Relaxed structures from a DFT study of Cu on Si's site at the C core of the basal 90° Shockley partial in SiC (P63mc)

They can include metastable forms and reference structures, such as a clean host or a free molecule. Learned potentials proposed many of the starting structures, and made any amorphous part.

The defect in the dipole's cell (C448CuSi447, charge -1), relaxed in r2SCAN:
896
Lattice="19.5304 -20.1947 -1.4829 17.7455 20.1947 1.5496 0 0 12.3107" pbc="T T T"
C 7.034 -2.971 -0.105
Si 5.351 -2.251 -0.114
C 19.101 -17.971 -0.037
Si 20.9 -17.345 -0.037
C 20.982 -15.45 -0.012
C 15.688 -15.428 -0.016
Si 17.462 -14.804 -0.01
Si 22.775 -14.825 -0.004
C 17.5 -12.912 0.012
C 22.814 -12.919 0.023
Si 15.737 -12.28 0.013
Si 21.041 -12.286 0.021
Si 26.388 -12.311 0.047
C 10.43 -10.419 0.022
C 15.739 -10.404 0.033
C 21.053 -10.391 0.04
Si 13.965 -9.787 0.035
Si 19.272 -9.761 0.041
C 8.655 -7.947 0.001
Si 10.427 -7.349 0.032
C 31.815 -5.316 0.026
Si 6.955 -4.836 -0.044
Si 28.18 -4.575 0.036
C 33.737 -2.812 -0.01
C 28.169 -2.601 0.001
Si 31.969 -2.151 -0.025
C 26.399 -10.392 0.053
Si 24.619 -9.745 0.05
C 13.948 -7.916 0.056
C 19.252 -7.865 0.061
C 24.616 -7.828 0.066
C 29.975 -7.823 0.052
Si 15.698 -7.264 0.062
Si 21.022 -7.231 0.067
Si 26.4 -7.176 0.067
C 10.425 -5.503 0.058
C 15.65 -5.382 0.089
C 20.969 -5.339 0.089
C 26.384 -5.255 0.081
Si 12.149 -4.826 0.09
Si 17.392 -4.73 0.093
Si 22.736 -4.692 0.096
C 17.278 -2.838 0.119
C 22.619 -2.799 0.127
Si 15.476 -2.224 0.127
Si 20.789 -2.187 0.121
Si 26.223 -2.075 0.133
C 20.571 -0.304 0.141
Si 18.762 0.321 0.131
C 12.098 -2.944 0.158
Si 10.339 -2.384 0.186
C 15.244 -0.338 0.155
Si 13.408 0.265 0.195
Si 24.043 0.37 0.197
C 25.838 -0.22 0.302
C 9.886 -0.553 0.477
C 8.3 -0.546 1.103
C 29.62 -0.196 1.302
C 4.444 -2.872 1.438
Si 7.896 -2.386 1.432
Si 2.72 -2.212 1.444
C 2.925 -0.316 1.411
Si 4.752 0.295 1.365
Si 31.41 0.384 1.423
C 4.933 2.189 1.43
Si 6.774 2.777 1.443
Si 18.244 -17.335 1.504
C 23.654 -15.467 1.531
C 18.327 -15.443 1.525
Si 14.832 -14.78 1.526
Si 20.11 -14.813 1.531
C 14.857 -12.899 1.549
Si 7.775 -7.341 1.534
C 7.789 -5.487 1.515
C 30.999 -2.759 1.528
Si 34.672 -2.186 1.522
Si 29.208 -2.051 1.499
C 34.878 -0.293 1.486
Si 36.683 0.332 1.497
C 31.585 2.272 1.496
Si 33.359 2.879 1.509
Si 28.164 3.019 1.525
C 6.816 4.686 1.498
C 28.177 4.866 1.54
Si 29.947 5.448 1.537
Si 10.431 10.44 1.545
C 15.804 12.31 1.529
C 21.108 12.287 1.531
Si 17.59 12.933 1.525
Si 22.883 12.896 1.531
Si 12.244 12.975 1.528
C 17.65 14.825 1.502
C 22.923 14.771 1.505
Si 14.102 15.485 1.501
Si 19.443 15.454 1.496
C 19.558 17.351 1.464
Si 17.815 17.995 1.466
C 20.151 -12.913 1.555
C 25.487 -12.939 1.579
Si 13.091 -12.276 1.55
Si 18.383 -12.285 1.555
Si 23.712 -12.292 1.568
C 13.089 -10.413 1.568
C 18.39 -10.397 1.575
C 23.725 -10.386 1.584
Si 11.315 -9.807 1.563
Si 16.615 -9.768 1.576
Si 21.942 -9.754 1.584
Si 27.292 -9.745 1.595
C 11.307 -7.948 1.572
C 16.592 -7.88 1.597
C 21.929 -7.85 1.603
C 27.297 -7.816 1.602
Si 13.059 -7.303 1.593
Si 18.353 -7.244 1.604
Si 23.707 -7.208 1.608
Si 29.081 -7.169 1.59
C 13.029 -5.433 1.624
C 18.298 -5.357 1.627
C 23.665 -5.309 1.629
C 29.093 -5.235 1.577
Si 9.554 -4.906 1.596
Si 14.757 -4.757 1.632
Si 20.053 -4.714 1.633
Si 30.926 -4.66 1.562
Si 25.445 -4.645 1.632
C 21.245 2.229 1.648
C 26.428 2.388 1.639
Si 17.695 2.835 1.643
Si 22.983 2.877 1.646
C 12.236 4.674 1.607
C 17.612 4.725 1.613
C 22.919 4.761 1.611
Si 8.624 5.293 1.565
Si 14.018 5.33 1.606
Si 19.376 5.365 1.608
Si 24.662 5.432 1.596
C 8.635 7.226 1.558
C 13.992 7.24 1.58
C 19.339 7.258 1.583
C 24.643 7.301 1.576
C 29.954 7.315 1.558
Si 12.204 7.864 1.571
Si 17.558 7.879 1.579
Si 22.87 7.899 1.578
Si 28.179 7.921 1.561
C 12.208 9.78 1.551
C 17.553 9.771 1.556
C 22.861 9.771 1.56
Si 15.779 10.407 1.551
Si 21.094 10.401 1.554
Si 26.401 10.386 1.563
C 9.562 -3.077 1.679
C 14.661 -2.864 1.669
C 19.934 -2.821 1.658
C 25.35 -2.745 1.669
Si 12.877 -2.265 1.691
Si 18.123 -2.203 1.658
Si 23.484 -2.156 1.67
C 17.914 -0.318 1.672
C 23.215 -0.279 1.722
Si 16.095 0.305 1.684
Si 21.412 0.338 1.684
C 10.507 2.097 1.658
C 15.933 2.2 1.653
Si 12.3 2.768 1.652
C 12.573 -0.378 1.771
Si 10.7 0.197 1.908
Si 26.62 0.543 1.883
Si 7.491 0.209 2.745
Si 28.831 0.546 2.805
C 5.614 -0.355 2.874
C 19.101 -17.971 3.04
Si 20.9 -17.345 3.04
Si 6.944 -4.846 3.039
C 7.01 -2.974 2.984
Si 5.336 -2.251 2.968
C 32.236 -0.264 2.975
Si 2.07 0.322 2.956
Si 34.035 0.347 3.02
C 7.681 2.112 2.97
C 2.237 2.215 2.98
C 34.204 2.237 3.046
C 29.007 2.392 3.041
Si 4.053 2.829 2.976
Si 30.766 2.941 3.043
Si 5.928 5.338 3.037
C 14.979 14.841 3.043
C 20.297 14.81 3.04
Si 22.082 15.427 3.034
Si 16.783 15.465 3.037
C 16.897 17.363 3.01
C 20.982 -15.45 3.066
C 15.688 -15.428 3.061
Si 17.462 -14.804 3.067
Si 22.775 -14.825 3.073
C 17.5 -12.911 3.09
C 22.814 -12.919 3.1
Si 15.737 -12.28 3.091
Si 21.041 -12.286 3.098
Si 26.388 -12.311 3.125
C 10.43 -10.42 3.098
C 15.738 -10.402 3.11
C 21.053 -10.391 3.118
C 26.399 -10.392 3.131
Si 13.964 -9.784 3.11
Si 19.273 -9.761 3.119
Si 24.619 -9.746 3.128
C 8.653 -7.95 3.079
C 13.947 -7.909 3.128
C 19.253 -7.865 3.139
C 24.616 -7.828 3.143
C 29.975 -7.823 3.13
Si 10.426 -7.356 3.111
Si 15.699 -7.263 3.139
Si 21.022 -7.23 3.145
Si 26.4 -7.176 3.145
C 10.42 -5.511 3.132
C 31.815 -5.317 3.104
Si 28.18 -4.575 3.114
C 33.737 -2.812 3.067
C 28.169 -2.601 3.079
Si 31.969 -2.151 3.053
Si 9.541 2.698 3.146
C 9.524 4.634 3.122
C 25.543 4.831 3.136
C 30.811 4.812 3.071
Si 11.318 5.296 3.136
Si 16.706 5.352 3.147
Si 22.028 5.383 3.145
Si 27.299 5.465 3.09
C 11.31 7.222 3.112
C 16.671 7.252 3.121
C 21.996 7.269 3.121
C 27.294 7.324 3.098
Si 9.53 7.868 3.097
Si 14.884 7.872 3.116
Si 20.22 7.885 3.118
Si 25.52 7.915 3.111
C 9.538 9.792 3.084
C 14.884 9.773 3.093
C 20.21 9.769 3.097
C 25.514 9.774 3.103
Si 13.106 10.417 3.087
Si 18.441 10.405 3.091
Si 23.742 10.391 3.096
C 13.129 12.329 3.069
C 18.462 12.3 3.068
C 23.746 12.263 3.076
Si 14.924 12.944 3.065
Si 20.242 12.921 3.065
C 15.651 -5.38 3.165
C 20.969 -5.339 3.167
C 26.384 -5.255 3.159
Si 12.145 -4.821 3.163
Si 17.394 -4.73 3.171
Si 22.737 -4.692 3.174
C 12.09 -2.936 3.213
C 17.281 -2.837 3.197
C 22.619 -2.799 3.205
Si 10.325 -2.401 3.227
Si 15.484 -2.222 3.208
Si 20.789 -2.187 3.2
Si 26.223 -2.075 3.211
C 15.251 -0.336 3.235
C 20.571 -0.304 3.219
Si 18.761 0.321 3.21
C 13.242 2.17 3.205
C 18.601 2.214 3.186
C 23.864 2.26 3.192
Si 15.014 2.815 3.188
Si 20.352 2.851 3.182
Si 25.567 2.97 3.175
C 14.933 4.709 3.151
C 20.273 4.738 3.152
Si 13.421 0.275 3.284
Si 24.043 0.369 3.275
C 25.838 -0.22 3.379
C 9.894 -0.563 3.533
C 8.305 -0.554 4.176
C 29.62 -0.196 4.379
Si 4.756 0.295 4.439
C 4.435 -2.872 4.518
Si 7.894 -2.392 4.512
Si 2.715 -2.212 4.523
C 2.926 -0.316 4.485
Si 31.41 0.384 4.501
C 4.933 2.189 4.505
Si 6.775 2.771 4.517
C 19.556 17.35 4.541
Si 17.814 17.995 4.543
C 18.003 19.891 4.518
Si 18.244 -17.335 4.582
C 23.654 -15.467 4.608
C 18.327 -15.443 4.603
Si 14.832 -14.78 4.604
Si 20.11 -14.813 4.608
C 14.857 -12.899 4.626
C 20.151 -12.914 4.632
Si 13.091 -12.277 4.627
Si 18.383 -12.285 4.633
Si 23.712 -12.293 4.645
C 13.09 -10.415 4.643
Si 11.315 -9.81 4.64
C 11.308 -7.954 4.648
Si 7.774 -7.344 4.613
C 7.786 -5.491 4.593
Si 30.926 -4.66 4.64
C 30.999 -2.759 4.606
Si 34.672 -2.187 4.6
Si 29.208 -2.051 4.577
C 34.878 -0.293 4.564
Si 36.682 0.332 4.575
C 31.585 2.272 4.574
Si 33.359 2.879 4.587
Si 28.164 3.019 4.602
C 6.816 4.683 4.573
C 28.177 4.866 4.617
Si 8.624 5.29 4.643
Si 29.947 5.447 4.615
C 8.635 7.224 4.635
C 29.953 7.314 4.635
Si 12.204 7.864 4.649
Si 28.179 7.92 4.638
C 12.208 9.779 4.629
C 17.552 9.771 4.634
C 22.859 9.768 4.638
Si 10.431 10.44 4.622
Si 15.779 10.407 4.629
Si 21.092 10.4 4.632
Si 26.4 10.383 4.641
C 15.803 12.31 4.607
C 21.105 12.285 4.609
Si 17.589 12.932 4.603
Si 22.879 12.892 4.61
Si 12.244 12.975 4.606
C 17.649 14.825 4.58
C 22.915 14.767 4.584
Si 14.102 15.485 4.579
Si 19.442 15.453 4.574
C 25.487 -12.94 4.655
C 18.39 -10.397 4.653
C 23.725 -10.387 4.662
Si 16.614 -9.768 4.654
Si 21.942 -9.754 4.662
Si 27.292 -9.745 4.673
C 16.592 -7.88 4.674
C 21.929 -7.85 4.681
C 27.297 -7.816 4.68
Si 13.058 -7.304 4.667
Si 18.353 -7.244 4.681
Si 23.707 -7.208 4.686
Si 29.081 -7.169 4.668
C 13.027 -5.433 4.693
C 18.298 -5.357 4.705
C 23.665 -5.309 4.707
C 29.094 -5.235 4.654
Si 9.552 -4.913 4.673
Si 14.755 -4.757 4.708
Si 20.053 -4.714 4.711
Si 25.445 -4.645 4.71
C 9.56 -3.086 4.71
C 14.656 -2.864 4.74
C 19.933 -2.821 4.736
C 25.35 -2.745 4.747
Si 18.122 -2.203 4.738
Si 23.484 -2.156 4.748
C 10.505 2.093 4.729
C 15.932 2.199 4.733
C 21.245 2.229 4.726
C 26.428 2.388 4.716
Si 12.298 2.766 4.731
Si 17.694 2.834 4.722
Si 22.983 2.877 4.724
C 12.235 4.673 4.686
C 17.612 4.725 4.691
C 22.919 4.761 4.689
Si 14.017 5.329 4.684
Si 19.376 5.365 4.686
Si 24.662 5.432 4.673
C 13.991 7.239 4.658
C 19.339 7.258 4.661
C 24.643 7.301 4.654
Si 17.558 7.879 4.657
Si 22.87 7.897 4.656
Si 12.869 -2.266 4.762
C 12.57 -0.381 4.846
C 17.913 -0.318 4.752
C 23.215 -0.279 4.8
Si 16.094 0.304 4.768
Si 21.413 0.338 4.762
Si 10.694 0.191 4.979
Si 26.62 0.543 4.961
Si 7.489 0.208 5.822
C 5.612 -0.353 5.949
Si 28.831 0.546 5.883
Si 5.338 -2.249 6.045
Si 2.07 0.322 6.032
C 7.679 2.112 6.045
C 19.102 -17.971 6.118
Si 20.9 -17.346 6.118
C 20.982 -15.451 6.143
C 15.688 -15.428 6.139
Si 17.462 -14.804 6.145
Si 6.948 -4.839 6.12
C 7.008 -2.969 6.061
C 33.737 -2.812 6.145
Si 31.969 -2.151 6.131
C 32.236 -0.264 6.053
Si 34.035 0.347 6.097
C 2.237 2.215 6.057
C 34.204 2.237 6.124
C 29.006 2.392 6.119
Si 4.053 2.829 6.052
Si 30.766 2.941 6.121
C 30.811 4.812 6.148
Si 5.928 5.337 6.112
C 13.129 12.329 6.147
C 18.462 12.3 6.146
Si 14.924 12.944 6.142
Si 20.24 12.921 6.144
C 14.979 14.841 6.121
C 20.294 14.809 6.119
Si 22.079 15.427 6.115
Si 16.784 15.465 6.116
C 16.897 17.363 6.089
Si 22.776 -14.825 6.151
C 17.5 -12.912 6.168
C 22.814 -12.919 6.178
Si 15.737 -12.28 6.168
Si 21.042 -12.286 6.176
Si 26.389 -12.312 6.202
C 10.43 -10.42 6.176
C 15.739 -10.404 6.188
C 21.053 -10.391 6.196
C 26.399 -10.393 6.208
Si 13.965 -9.787 6.185
Si 19.272 -9.761 6.196
Si 24.62 -9.746 6.205
C 8.652 -7.953 6.156
C 13.947 -7.915 6.201
C 19.252 -7.865 6.217
C 24.616 -7.829 6.221
C 29.975 -7.823 6.207
Si 10.427 -7.36 6.186
Si 15.697 -7.263 6.215
Si 21.022 -7.231 6.223
Si 26.4 -7.176 6.223
C 10.424 -5.524 6.202
C 15.649 -5.382 6.241
C 20.969 -5.339 6.245
C 26.384 -5.255 6.237
C 31.815 -5.317 6.182
Si 12.142 -4.83 6.237
Si 17.391 -4.73 6.248
Si 28.18 -4.575 6.192
C 28.169 -2.601 6.156
Si 9.54 2.691 6.223
C 9.524 4.63 6.199
C 14.931 4.706 6.23
C 20.273 4.737 6.23
C 25.543 4.831 6.213
Si 11.317 5.294 6.215
Si 16.705 5.35 6.225
Si 22.028 5.383 6.223
Si 27.299 5.465 6.167
C 11.309 7.221 6.19
C 16.67 7.25 6.199
C 21.996 7.268 6.199
C 27.294 7.324 6.176
Si 9.53 7.867 6.174
Si 14.884 7.871 6.194
Si 20.22 7.885 6.196
Si 25.52 7.914 6.189
C 9.538 9.792 6.162
C 14.883 9.772 6.171
C 20.21 9.768 6.175
C 25.513 9.773 6.181
Si 13.106 10.416 6.165
Si 18.441 10.404 6.169
Si 23.741 10.39 6.174
C 23.744 12.261 6.153
Si 22.736 -4.692 6.252
C 12.085 -2.947 6.274
C 17.275 -2.838 6.274
C 22.619 -2.799 6.283
Si 10.315 -2.409 6.279
Si 15.471 -2.225 6.287
Si 20.789 -2.187 6.278
Si 26.223 -2.075 6.288
C 15.241 -0.339 6.316
C 20.571 -0.304 6.297
Si 18.762 0.321 6.289
C 13.236 2.161 6.286
C 18.601 2.214 6.264
C 23.864 2.26 6.269
Si 15.009 2.809 6.268
Si 20.352 2.85 6.26
Si 25.567 2.97 6.253
Si 13.4 0.261 6.372
Si 24.043 0.37 6.352
C 25.838 -0.22 6.457
C 9.883 -0.56 6.59
C 8.296 -0.549 7.252
C 29.62 -0.196 7.457
Si 4.752 0.296 7.513
C 4.444 -2.871 7.599
Si 7.933 -2.387 7.587
Si 2.72 -2.212 7.602
C 2.924 -0.316 7.561
C 34.879 -0.293 7.641
Si 31.41 0.384 7.578
C 4.933 2.189 7.582
Si 6.774 2.774 7.592
C 6.816 4.684 7.649
C 19.557 17.35 7.621
Si 17.814 17.995 7.622
C 18.003 19.891 7.595
Si 18.244 -17.335 7.659
C 23.655 -15.468 7.686
C 18.328 -15.443 7.681
Si 14.832 -14.78 7.682
Si 20.11 -14.813 7.686
C 14.857 -12.899 7.704
C 20.151 -12.914 7.71
C 25.487 -12.941 7.733
Si 13.091 -12.276 7.705
Si 18.383 -12.285 7.71
Si 23.712 -12.293 7.723
C 13.089 -10.413 7.721
C 18.39 -10.397 7.731
C 23.725 -10.387 7.74
Si 11.314 -9.81 7.719
Si 16.614 -9.768 7.731
Si 21.942 -9.754 7.739
C 11.305 -7.953 7.728
Si 7.777 -7.338 7.689
Si 13.059 -7.314 7.74
Si 29.081 -7.169 7.745
C 7.795 -5.486 7.671
C 29.093 -5.235 7.732
Si 9.571 -4.891 7.741
Si 30.926 -4.66 7.718
C 9.563 -3.098 7.715
C 30.999 -2.759 7.683
Si 34.672 -2.186 7.678
Si 29.209 -2.051 7.655
Si 36.683 0.332 7.652
C 31.585 2.272 7.652
Si 33.359 2.879 7.665
Si 28.164 3.019 7.68
C 28.177 4.866 7.695
Si 8.625 5.289 7.72
Si 29.947 5.448 7.693
C 8.635 7.224 7.712
C 13.991 7.238 7.736
C 19.339 7.258 7.739
C 24.643 7.301 7.732
C 29.954 7.315 7.713
Si 12.203 7.863 7.727
Si 17.558 7.879 7.735
Si 22.87 7.897 7.734
Si 28.18 7.92 7.716
C 12.207 9.779 7.707
C 17.552 9.771 7.712
C 22.859 9.768 7.716
Si 10.431 10.44 7.7
Si 15.779 10.407 7.706
Si 21.093 10.4 7.71
Si 26.4 10.382 7.719
C 15.803 12.31 7.685
C 21.105 12.286 7.687
Si 17.59 12.932 7.681
Si 22.88 12.894 7.687
Si 12.244 12.975 7.683
C 17.649 14.825 7.659
C 22.917 14.768 7.662
Si 14.102 15.485 7.656
Si 19.443 15.454 7.653
Si 27.292 -9.745 7.751
C 16.59 -7.88 7.752
C 21.929 -7.85 7.758
C 27.297 -7.816 7.758
Si 18.351 -7.244 7.759
Si 23.707 -7.208 7.763
C 13.03 -5.457 7.761
C 18.295 -5.358 7.783
C 23.665 -5.309 7.784
Si 14.748 -4.761 7.785
Si 20.051 -4.714 7.789
Si 25.445 -4.645 7.787
C 14.643 -2.869 7.817
C 19.931 -2.822 7.814
C 25.35 -2.745 7.825
Si 18.118 -2.204 7.815
Si 23.484 -2.156 7.826
C 17.912 -0.318 7.829
Si 16.092 0.301 7.845
Si 21.413 0.338 7.84
C 10.497 2.083 7.808
C 15.932 2.197 7.81
C 21.246 2.229 7.804
C 26.428 2.388 7.794
Si 12.288 2.756 7.809
Si 17.693 2.833 7.799
Si 22.983 2.877 7.802
C 12.232 4.668 7.763
C 17.611 4.724 7.769
C 22.919 4.761 7.766
Si 14.015 5.326 7.762
Si 19.376 5.364 7.764
Si 24.662 5.432 7.751
Si 12.822 -2.301 7.852
C 12.538 -0.404 7.94
C 23.215 -0.279 7.878
Si 26.621 0.543 8.039
Si 10.633 0.151 8.079
Si 7.47 0.223 8.899
C 5.601 -0.35 9.022
Si 28.831 0.546 8.96
C 7.04 -2.955 9.142
Si 5.354 -2.246 9.122
C 32.236 -0.264 9.131
Si 2.072 0.321 9.111
C 7.674 2.121 9.122
C 2.238 2.214 9.135
Si 4.055 2.828 9.13
C 19.102 -17.971 9.196
Si 20.901 -17.346 9.196
C 20.983 -15.451 9.221
C 15.688 -15.428 9.217
Si 17.462 -14.804 9.223
Si 22.776 -14.826 9.229
C 17.5 -12.911 9.245
Si 15.737 -12.28 9.246
C 8.652 -7.952 9.234
Si 6.963 -4.827 9.194
C 33.737 -2.812 9.223
C 28.169 -2.601 9.234
Si 31.969 -2.151 9.208
Si 34.035 0.347 9.175
C 34.204 2.237 9.201
C 29.006 2.392 9.197
Si 30.766 2.941 9.198
C 30.811 4.813 9.226
Si 5.929 5.336 9.19
Si 27.299 5.465 9.245
C 9.538 9.792 9.239
C 14.883 9.772 9.249
Si 13.106 10.417 9.243
Si 18.442 10.405 9.247
C 13.129 12.329 9.225
C 18.463 12.301 9.224
C 23.747 12.264 9.231
Si 14.924 12.944 9.22
Si 20.242 12.922 9.222
C 14.979 14.841 9.199
C 20.298 14.81 9.197
Si 22.084 15.428 9.193
Si 16.783 15.465 9.193
C 16.897 17.363 9.167
C 22.814 -12.919 9.256
Si 21.042 -12.286 9.254
Si 26.388 -12.312 9.28
C 10.43 -10.42 9.255
C 15.738 -10.403 9.266
C 21.053 -10.391 9.273
C 26.399 -10.393 9.286
Si 13.964 -9.786 9.265
Si 19.272 -9.761 9.274
Si 24.619 -9.746 9.283
C 13.944 -7.913 9.284
C 19.251 -7.865 9.294
C 24.616 -7.829 9.299
C 29.975 -7.823 9.285
Si 10.422 -7.352 9.267
Si 15.695 -7.263 9.294
Si 21.022 -7.231 9.3
Si 26.4 -7.176 9.3
C 10.424 -5.511 9.285
C 15.645 -5.383 9.32
C 20.968 -5.339 9.323
C 26.384 -5.255 9.315
C 31.815 -5.316 9.259
Si 12.163 -4.861 9.318
Si 17.388 -4.73 9.326
Si 22.736 -4.692 9.33
Si 28.18 -4.575 9.269
C 18.601 2.214 9.341
C 23.864 2.26 9.347
Si 9.537 2.688 9.299
Si 15.008 2.809 9.343
Si 20.352 2.851 9.337
Si 25.567 2.97 9.331
C 9.524 4.63 9.277
C 14.931 4.706 9.307
C 20.273 4.737 9.308
C 25.543 4.831 9.291
Si 11.316 5.294 9.291
Si 16.704 5.35 9.302
Si 22.028 5.383 9.301
C 11.31 7.222 9.268
C 16.67 7.25 9.277
C 21.996 7.269 9.277
C 27.295 7.324 9.254
Si 9.53 7.867 9.252
Si 14.884 7.871 9.271
Si 20.22 7.885 9.274
Si 25.52 7.914 9.267
C 20.211 9.769 9.253
C 25.514 9.773 9.259
Si 23.743 10.392 9.252
C 12.159 -3.057 9.38
C 17.27 -2.838 9.351
C 22.619 -2.799 9.36
Cu 10.399 -2.275 9.352
Si 15.462 -2.229 9.362
Si 20.788 -2.188 9.355
Si 26.223 -2.075 9.366
C 15.239 -0.341 9.39
C 20.572 -0.304 9.374
Si 13.398 0.259 9.438
Si 18.762 0.32 9.365
Si 24.043 0.37 9.43
C 13.235 2.161 9.36
C 25.839 -0.22 9.535
C 9.735 -0.462 9.747
C 8.239 -0.493 10.366
C 29.62 -0.196 10.535
Si 7.949 -2.345 10.649
C 2.926 -0.316 10.642
Si 4.756 0.295 10.595
Si 18.244 -17.335 10.737
C 7.815 -5.464 10.747
C 4.446 -2.869 10.672
Si 2.722 -2.212 10.678
Si 29.208 -2.051 10.732
C 34.879 -0.293 10.719
Si 36.683 0.332 10.73
Si 31.41 0.384 10.656
C 4.934 2.188 10.662
C 31.585 2.272 10.729
Si 6.774 2.774 10.673
Si 33.359 2.879 10.742
C 6.816 4.685 10.729
C 17.65 14.825 10.736
C 22.928 14.775 10.74
Si 14.102 15.485 10.734
Si 19.443 15.454 10.73
C 19.558 17.351 10.698
Si 17.815 17.995 10.7
C 18.005 19.891 10.673
C 23.655 -15.468 10.764
C 18.328 -15.443 10.758
Si 14.832 -14.78 10.759
Si 20.11 -14.813 10.764
C 14.857 -12.899 10.781
C 20.151 -12.914 10.788
C 25.487 -12.94 10.812
Si 13.091 -12.275 10.783
Si 18.383 -12.285 10.788
Si 23.712 -12.293 10.801
C 13.089 -10.412 10.801
C 18.39 -10.397 10.808
C 23.725 -10.387 10.817
Si 11.314 -9.808 10.797
Si 16.614 -9.768 10.809
Si 21.942 -9.754 10.817
Si 27.292 -9.745 10.828
C 11.305 -7.952 10.807
C 16.59 -7.88 10.83
C 21.929 -7.85 10.836
C 27.297 -7.816 10.835
Si 7.787 -7.326 10.765
Si 13.06 -7.314 10.832
Si 18.351 -7.244 10.836
Si 23.707 -7.208 10.841
Si 29.081 -7.169 10.823
C 29.093 -5.235 10.81
Si 9.594 -4.859 10.821
Si 30.926 -4.66 10.795
C 30.999 -2.759 10.761
Si 34.672 -2.186 10.755
Si 28.164 3.019 10.758
C 12.235 4.674 10.84
C 17.612 4.724 10.846
C 22.919 4.761 10.844
C 28.177 4.866 10.773
Si 8.625 5.29 10.797
Si 14.017 5.329 10.839
Si 19.376 5.365 10.841
Si 24.662 5.432 10.829
Si 29.947 5.448 10.77
C 8.635 7.224 10.79
C 13.991 7.239 10.813
C 19.339 7.258 10.816
C 24.643 7.301 10.81
C 29.954 7.315 10.791
Si 12.203 7.864 10.804
Si 17.558 7.879 10.812
Si 22.871 7.899 10.812
Si 28.179 7.92 10.794
C 12.207 9.779 10.784
C 17.552 9.771 10.79
C 22.861 9.771 10.795
Si 10.431 10.44 10.778
Si 15.779 10.407 10.784
Si 21.095 10.402 10.788
Si 26.4 10.384 10.797
C 15.804 12.31 10.762
C 21.109 12.289 10.765
Si 17.59 12.933 10.759
Si 22.885 12.899 10.764
Si 12.244 12.975 10.761
C 13.031 -5.459 10.867
C 18.296 -5.358 10.86
C 23.665 -5.309 10.862
Si 14.749 -4.76 10.865
Si 20.051 -4.714 10.866
Si 25.445 -4.645 10.865
C 14.65 -2.868 10.906
C 19.931 -2.822 10.89
C 25.35 -2.745 10.902
Si 12.832 -2.299 10.909
Si 18.118 -2.204 10.89
Si 23.484 -2.156 10.903
C 17.913 -0.318 10.905
Si 16.093 0.302 10.917
Si 21.413 0.338 10.917
C 10.505 2.1 10.895
C 15.932 2.198 10.886
C 21.246 2.229 10.881
C 26.428 2.388 10.872
Si 12.296 2.766 10.885
Si 17.694 2.834 10.875
Si 22.983 2.877 10.88
C 9.608 -3.017 10.967
C 12.545 -0.399 10.996
C 23.215 -0.279 10.955
Si 10.674 0.182 11.149
Si 26.62 0.543 11.116
Si 7.462 0.225 11.991
Si 28.831 0.546 12.038
C 5.604 -0.353 12.114
C 32.236 -0.264 12.209
Si 2.072 0.321 12.189
C 7.675 2.123 12.211
C 2.238 2.214 12.213
Si 4.054 2.828 12.209
C 16.897 17.363 12.244
Si 34.035 0.347 12.253
C 34.204 2.237 12.279
C 29.007 2.392 12.274
Si 30.766 2.941 12.276
C 30.811 4.813 12.304
Si 5.929 5.337 12.269
Si 27.299 5.465 12.323
C 11.31 7.223 12.345
C 27.294 7.324 12.332
Si 9.53 7.868 12.329
Si 14.884 7.872 12.348
Si 25.521 7.915 12.345
C 9.538 9.792 12.317
C 14.884 9.773 12.326
C 20.211 9.77 12.33
C 25.514 9.774 12.337
Si 13.106 10.417 12.32
Si 18.442 10.405 12.324
Si 23.746 10.396 12.329
C 13.129 12.329 12.303
C 18.463 12.301 12.301
C 23.754 12.272 12.309
Si 14.924 12.944 12.298
Si 20.243 12.923 12.298
C 14.979 14.841 12.276
C 20.299 14.811 12.274
Si 22.085 15.43 12.268
Si 16.784 15.465 12.271
C 13.239 2.164 12.435
C 18.601 2.214 12.419
C 23.864 2.26 12.425
Si 9.538 2.699 12.381
Si 15.011 2.812 12.419
Si 20.352 2.851 12.415
Si 25.567 2.97 12.409
C 9.524 4.635 12.356
C 14.932 4.707 12.384
C 20.273 4.738 12.385
C 25.543 4.831 12.369
Si 11.318 5.297 12.369
Si 16.706 5.351 12.38
Si 22.028 5.383 12.379
C 16.671 7.251 12.354
C 21.996 7.269 12.354
Si 20.22 7.886 12.351
C 18.004 19.891 13.751
